DFT results

amorphous SiO2 slab terminated by 4.1 F per nm², reaction MoCl5 → MoCl4* + Cl*, 1.45 nm² supercell
functional: r2SCAN+rVV10
remark: one patch of a glass that a learned potential made; the slab has a lower form
length of the new Cl-Si bond in the product: 2.03 Å

titanium mononitride in No. 225, Cl at a vacancy trap on the N sublattice, Cl coordinated by 6 Ti and 12 N
functional: r2SCAN
vibrational energy ħω of Cl in the fixed host (lowest of three modes): 44 meV
vibrational energy ħω of Cl in the fixed host (middle of three modes): 44 meV
vibrational energy ħω of Cl in the fixed host (highest of three modes): 44 meV

aluminum in No. 225, fully relaxed (110)[1-10] shear deformation
functional: RPBE
remark: the same calculation in r2SCAN missed its lab check; in r2SCAN an instability sets in before the peak
ideal shear strength (first peak of the true stress): 5.00 GPa

gas-phase oxidative addition RhCp + NH3 → RhH(NH2)Cp
functional: PBE0-D3(BJ)//ωB97X-D3(BJ)
remark: the same calculation in ωB97M-V missed its lab check on activation energies
activation enthalpy at 298 K (from separated reactants, singlet path): 17.7 kJ/mol

HfO2/GaAs(110), model's 2 Hf atoms bonded to five O in the amorphous HfO2 in a stack
functional: PBEsol on HSE06 geometries
remark: atoms' shifts narrowly missed their lab check; one small model of the interface; the frozen core made Hf's shifts 21% too large in test molecules
mean initial-state Hf 4f binding-energy shift (relative to the mean line inside the amorphous HfO2): -0.31 eV
lowest initial-state Hf 4f binding-energy shift (relative to the mean line inside the amorphous HfO2): -0.65 eV
highest initial-state Hf 4f binding-energy shift (relative to the mean line inside the amorphous HfO2): 0.04 eV

*MoO2(NH2)Br + *H → *MoO2(NH2) + *HBr over Mo/N-terminated β-phase Mo2N(001)
functional: r2SCAN+rVV10//rev-vdW-DF2
remark: this method puts whole depositions too far uphill
reaction energy (each species adsorbed separately): 2.65 eV

B_Mo in MoSi2(10-11) (hexagonal, Si termination, site depth 1.2 Å), off-site relaxation of B
functional: BEEF-vdW on rescaled rev-vdW-DF2 geometries
remark: the same calculation in rev-vdW-DF2 missed its lab check on pure metals; a host atom moved far off its site; metastable, as the impurity lies lower away from the site; reference state: metastable, as the impurity lies lower away from the site
segregation energy (from the like site 4.6 Å deep, negative if this site is favored): -1.81 eV

IrAl in No. 221, Fe_Ir at the (110) APB, R = 1/2[1-11], after in-plane sliding away from the ideal structure
functional: r2SCAN
magnetic moment of Fe (on the site nearest the fault plane): 2.46 μB